DFT results

crystal & symmetry & case & functional & remark & result \\
\hline
interstitial oxygen in amorphous InGaZnO4 quenched at 3 K/ps & - & at a site where it rests at charge 0 as a peroxide ion, with O bonded to Zn at 2.08 Å, Ga at 2.20 Å, Zn at 2.21 Å, and O bonded to Ga at 1.93 Å, In at 2.20 Å, Fermi level at the conduction band minimum, against ½O2 & HSE06 (relaxed in HSE06) & a learned potential made the glass; not checked against measurements, and a related check on crystals missed; one site in one model & E_f (q = 0) 0.74 eV; E_f (q = -1) -0.04 eV; E_f (q = -2) -0.76 eV \\
freestanding (011)-oriented Hf0.5Zr0.5O2 thin film 5 cation layers thick, cut from the ferroelectric orthorhombic Pca2_1 phase & - & polar axis along c, alternating Hf and Zr planes, clean surfaces & r2SCAN on r2SCAN+rVV10 geometries & not checked against measurements; it may have no barrier to the lower form; only metastable & vacuum level offset ΔE_vac (positive polar face minus negative polar face) -1.42 eV \\
hydroxylated monoclinic HfO2(-111) with terminal and bridging OH densities of 2.3 and 2.3 nm⁻² respectively & - & band of the skeletal bend at N bonded to two C, Hf and Si (mixed with the skeletal bend at Si bonded to two C, N and O; one mode per cell) at the reacting site after the step O-H* + SiMe2(NMe2)2 → O-SiMe2(NMe2)* + HNMe2, slab model with a cell area of 1.3 nm² & DFT-PBEsol & such values missed their lab check in r2SCAN+rVV10; the product may have lower forms & harm. freq. 446 cm⁻¹ \\
C in place of one N atom in the top plane of the N-terminated ε-TaN(10-11) surface & - & - & RPBE on rescaled rev-vdW-DF2 geometries & the same calculation in rev-vdW-DF2 missed its lab check on pure metals & substitution energy (C taken from gaseous CH4 minus 2 H2, N returned to gaseous NH3 minus 3/2 H2) 2.63 eV \\
clean (0001) surface of cobalt & - & reaction [C2H3O2]* + Ru(tmm)(CO)3 → [C2H3O2]Ru(tmm)(CO)2* + CO (Ru(tmm)(CO)3 = tricarbonyl(trimethylenemethane)ruthenium) at a full inhibitor layer of acetic acid (bound by AcOH → C2H3O2* + ½ H2; 6.8 per nm²), less one molecule per cell,, cell footprint 1.47 nm², gas pressure set to 10 Pa & transition-state theory on r2SCAN+rVV10 & not checked against measurements; an upper limit; from a constrained structure, not a true saddle; the final products' energy is unknown; the true top may be higher; with estimated vibrations & log10(net TOF / s⁻¹) at 150 °C, without competing reactions -17.6; log10(net TOF / s⁻¹) at 250 °C, without competing reactions -14.6; log10(net TOF / s⁻¹) at 350 °C, without competing reactions -12.4 \\
zincblende gallium(III) arsenide & - & Be_Ga center, defect charge -1, carrier-phonon scattering not included & HSE06 (partly with r2SCAN force constants) + T-matrix and Boltzmann transport & the same calculation in r2SCAN missed its lab check on dopants that give free carriers; the defect's scattering is probably a little low & lattice thermal conductivity κ_L (300 K, 1e17 defects/cm³) 46.2 W/m-K; phonon thermal conductivity at 300 K and a defect density of 1 × 10¹⁸ cm⁻³ 46.0 W/m-K; lattice thermal conductivity κ_l (300 K, 1e19 defects/cm³) 44.4 W/m-K; κ_latt(300 K) at a defect concentration of 1×10²⁰ cm⁻³ 35.6 W/m-K; lattice thermal conductivity (LTC) with 1 × 10^21 defects/cm^3 at T = 300 K 18.7 W/m-K \\
SiHOC(CH3)(CHC(CH3)(O))(a) fragmentation to acac(a) + SiH(a) on (110)-oriented CsCl-type RuSi with Ru and Si in the terminating layer & - & acac: acetylacetonate & rev-vdW-DF2 & not checked against measurements & energy change of the surface reaction, each species adsorbed on its own 0.62 eV \\
α-cristobalite SiO2(101) terminated by 4.9 non-geminal single silanol groups per nm² & - & reaction O-HfCl3* + iPrOH → O-HfCl2(OiPr)* + HCl (co-reactant's ligand exchange; following O-H* + HfCl4 → O-HfCl3* + HCl; the grafted Hf is bonded to one O and one OH of the surface), 1.63 nm² simulation cell & r2SCAN+rVV10 & - & length of the newly formed Hf-O bond in the product 1.95 Å \\
β-Si3N4(0001) with 6.0 NH2 and 6.0 NH per nm² & - & N atom (in C4H15HfN4; bonded to 2 C and Hf; one of 2 alike) of the adsorbed product of the step N-Hf(NMe2)3* + N2H4 → N-Hf(NMe2)2(NHNH2)* + HNMe2 (earlier: Hf(NMe2)4 binds at N-H and loses NMe2 as HNMe2), coverage 0.67 per nm² & HSE06 ΔSCF on r2SCAN+rVV10 geometries & its lab check passed, but had no case like this; the product may have lower forms & E_B(N 1s) (adsorbate-free surface E_vac = 0, calibrated to one experimental line) 401.23 eV; N 1s core-level shift with respect to the substrate line 0.80 eV \\
gaseous PhPO3H2 & - & name: phenylphosphonic acid & binary-encounter-Bethe (BEB) theory on Hartree-Fock orbitals with an ωB97M-V threshold & not checked against measurements & total electron ionization cross section at 70 eV 18.5 Å²; total electron ionization cross section at 100 eV 18.5 Å²; total electron ionization cross section at 200 eV 15.2 Å²; total electron ionization cross section at 500 eV 9.21 Å²; total electron ionization cross section at 1000 eV 5.65 Å² \\
InMe3 adsorbed on Si(100)-(2×1), with one F on each dimer atom & - & coverage 0.85 per nm², reacted: split into InC2H6F (with F from the surface, unbound) and CH3 (on Si), 1 In-C bond opened & rev-vdW-DF2//r2SCAN+rVV10 & not checked against measurements; other products may be lower & E_ads for reactive adsorption from the gas phase (negative if exothermic) -1.52 eV \\
scandium trialuminide & Pm-3m & Sc lattice sites left vacant at random, Sc-site fraction 12%, overall site fraction 2.9/100, no phonons, direction-averaged & LDA + Kubo-Greenwood on PBEsol geometries & not checked against measurements & residual resistivity ρ_0 34.6 micro-ohm cm; concentration-normalised residual resistivity of the defects 12 μΩ cm per % of sites \\
pristine ruthenium (0001) substrate & - & C atom (in C14H17Ru; bonded to 3 H and C) of the adsorbed product of the step Ru(EtCp)2 → C14H17Ru* + H* (Ru(EtCp)2 dissociates at a C-H bond of an ethyl's CH3), adsorbed at an areal density of 0.99/nm² & r2SCAN on r2SCAN+rVV10 geometries & the product may have lower forms; the hole is probably overscreened in this small cell; a charge-transfer final state, so the main line may lie higher & C Bader charge (core-hole state, incl. hole charge) -1.12 e; extra electrons in the adsorbate's Bader volumes with the core hole relative to the ground state (overestimate of charge transfer) 0.64 \\
OsAl & Pm-3m & diffusion of interstitial nitrogen & r2SCAN+rVV10 + harmonic transition-state theory on rescaled r2SCAN geometries and vibrations & not checked against measurements & log10 diffusivity (m²/s, T = 100 °C) -32.2; log10 diffusivity (m²/s, T = 400 °C) -20.5; log10 diffusivity (m²/s, T = 800 °C) -15.1; effective activation energy of diffusivity, −k_B d(ln D)/d(1/T), at 400 °C 1.95 eV; log₁₀[D₀/(m² s⁻¹)] at 400 °C -5.9 \\
elementary step CH3C(C)(CH3)NH2* + * → CH3C(C)CH3* + NH2* on Mo(110) & - & - & optB88-vdW//rev-vdW-DF2 & the same calculation in rev-vdW-DF2 missed its lab check & activation energy from the adsorbed reactant 0.62 eV \\
polar orthorhombic (Pca21) Hf0.5Zr0.5O2 with Al on 3.12% of the cation sites, Ga on 3.12% of the cation sites and compensating vacancies on 1.56% of the O sites & - & stress-free, one quasi-random Hf15Zr15AlGaO63 cell & DFT-r2SCAN & - & ε_r^S (static, mean) 25.4; low-frequency dielectric constant along [100], the long axis, at constant strain 20.7; ε_b at fixed strain (static) 26.7; ε_33^S (static, polar axis c) 28.9 \\
monoclinic zirconium oxide & - & C_O-Cl_O associate, defect charge +3, O site with CN = 3, C1 point symmetry & HSE06 at r2SCAN's lattice & - & smallest bond length r(C–O) at the defect centre 1.431 Å \\
aqueous Ge-O scission with F⁻ as the etching species (GeH2(SiH3)-OH cluster for SiGe) & - & with 3 extra explicit water molecules and 1 M etchant, via an associative route & ωB97M-V/C-PCM//B3LYP-D4 & this method missed its lab check; no saddle was found, so a constrained structure stands in for it & Gibbs free energy of the first transition state (Ge-F bond formation) relative to the separated reactants at 25 °C 49.7 kJ/mol; ΔG‡ for Ge-O bond cleavage via TS3 measured from the separated reactants at 25 °C 86.3 kJ/mol \\
CH3I/β-Mo2N(001) (mixed Mo/N termination) & - & - & detailed balance with unit sticking on RPBE//rev-vdW-DF2 & the same calculation in rev-vdW-DF2 missed its lab check on binding energies & log10(k_d/s⁻¹) for desorption at 200 °C 11.5; log10(k_d/s⁻¹) for desorption at 300 °C 12.0; log10(k_d/s⁻¹) for desorption at 400 °C 12.3 \\
amorphous mixed oxide of indium, gallium and zinc in the atomic proportions 5:1:6 & - & O atom (bonded to 2 In and 2 Zn; 3.65 Å from the defect) at interstitial H (charge +1; as a hydroxyl; nearest metals Zn at 2.5 Å, In at 2.6 Å, In at 2.7 Å, In at 3.1 Å and Ga at 3.2 Å) & LAK on r2SCAN geometries & such values missed their lab check; a learned potential made the glass & ¹⁷O quadrupolar coupling constant C_Q -2.90 MHz \\
metal-ferroelectric-metal stack of (001)-oriented P4mm PbTiO3 and Rh(001) electrodes at zero bias & - & 17 cation planes thick, ending in PbO, fcc Rh strained to fit the film, abrupt single-domain model & r2SCAN+rVV10 & the same calculation in HSE06 missed its lab check & electron barrier Φ_e at the interface with negative bound polarization charge 1.03 eV; electron barrier height for polarization directed toward the interface 0.80 eV; Φ_p (P pointing away from the interface) 1.02 eV; p-type SBH (polarization into the interface) 1.25 eV \\
gas-phase dissociative ionization e⁻ + Ir(EtCp)(CO)2 → Ir(EtCp)(CO) + CO⁺ + 2 e⁻ & - & - & PBE0-D3(BJ)//ωB97X-D3(BJ) & not checked against measurements; a ground state's spin is unsure & thermochemical threshold E_th(0 K) 17.07 eV \\
4H-silicon carbide & - & Va_Si-H_i associate, 4H polytype, charge 0, spin 3/2, on the hexagonal site of Si, about C3v symmetry, nucleus: C with 4 Si at 1.88 to 1.89 Å, 2.91 Å from the atom with the most spin, mean of 6 alike & r2SCAN on HSE06 geometries & a state with opposed spins is lower; not HSE06's ground state; in a test radical the isotropic part was over 25% off the all-electron value & ¹³C isotropic hyperfine parameter a_iso 7.22 MHz; b(¹³C) (where A∥ = a + 2b) 1.78 MHz \\
gas-phase dissociative ionization e⁻ + NEtMe → C2H5 + NMe⁺ (rearranged) + 2 e⁻ & - & parent molecule: ethylmethylaminyl radical & ωB97M-V//ωB97X-D3(BJ) & not checked against measurements & thermochemical threshold E_th(0 K) 10.66 eV \\
O-doped stepped Ir(211) (one dopant atom on the Ir site 2.2 Å below the surface) & - & relaxed O position: off-site & RPBE on rescaled rev-vdW-DF2 geometries & the same calculation in rev-vdW-DF2 missed its lab check on pure metals; metastable, as the impurity lies over 1 eV lower away from the site & reaction energy for substituting O for Ir, consuming H2O(g) and releasing H2(g) and Ir(s) 3.81 eV; solute segregation energy (zero at the corresponding site 4.6 Å deep, negative where this site is more stable) -0.59 eV \\
Al & Fm-3m & free-standing 0.45 nm diameter [111] nanowire, 7 atoms per repeat & DFT-r2SCAN & - & mean relative bond-length change Δd/d_0 on relaxing the ideal bulk-truncated structure -1.8 %; maximum wire width measured from nucleus to nucleus 3.3 Å \\
gas-phase dissociative ionization e⁻ + GeHMeCl → GeHMe⁺ + Cl + 2 e⁻ & - & - & r2SCAN-D4//ωB97X-D3(BJ) & not checked against measurements & thermochemical threshold E_th(0 K) 11.60 eV \\
initially bare wurtzite ZnO(10-10), after replacing 6.0 O per nm² by 2 Cl each & - & 1.34 nm² cell & r2SCAN+rVV10 & - & vacuum-level shift ΔE_vac from the unmodified surface, with the slab-interior potential as reference 1.32 eV \\
bare TiN(100) slab & - & reaction WCl5 → WCl4* + Cl* at a full inhibitor layer of acetic acid (bound by AcOH → C2H3O2* + ½ H2; 5.6 per nm²), 1.78 nm² periodic slab model & rev-vdW-DF2//r2SCAN+rVV10 & not checked against measurements; a higher saddle may lie on the way & E_TS relative to the separated reactants 1.85 eV; TS energy on the inhibited surface relative to that on the uninhibited surface, each at its best site 6.10 eV \\
gaseous [TiF4]2 & - & - & PBE0-D3(BJ) & - & minimum Ti-F distance from the central atom to a ligand 1.734 Å; upper end of the range of central Ti to ligand F distances 2.163 Å; q(Ti) of the central atom, IAO 1.79 e; net Bader charge on the Ti center 2.50 e; distance between the two central atoms 3.283 Å \\
the gas-phase dissociative ionization e⁻ + SiEtCl2 → SiCl2⁺ + C2H5 + 2 e⁻ & - & - & ωB97M-V//ωB97X-D3(BJ) & not checked against measurements & thermochemical threshold E_th(0 K) 11.38 eV \\
clean NiSi(010) slab (Miller indices referred to the Pnma cell with b shortest) & - & O atom (bonded to 2 Si of the surface) of reacted N2O (split into N2 (on Ni) and O (on Si)), adsorbed at an areal density of 0.89/nm² & r2SCAN on r2SCAN+rVV10 geometries & the thin slab distorts; the surface is metastable, as it has a lower form; other products may be lower & Bader charge on O in the ground state -1.60 e; O Bader charge (core-hole state, incl. hole charge) -0.98 e; extra electrons in the adsorbate's Bader volumes with the core hole relative to the ground state (overestimate of charge transfer) 0.41 \\